## Si(110) with adsorbed H covering the rest of the surface, band of the Si-Cl stretch of Cl bonded to Si (one mode per cell) at the reacting site after the step SiH2Cl2(g) → SiH2Cl* + Cl* (at two bonded surface atoms (bare Ge and bare Ge)), cell area 1.3 nm²
GGA-PBEsol results
remark: the product may have lower forms
ν̃_harm: 525 cm-1